Calculations on B substituting for Cu in T′-La2CuO4 in I4/mmm (1 in 5) with r2SCAN+D3(BJ)-ATM yield a density of states within about 0.4 eV of the Fermi level of 0.090 states/eV per atom.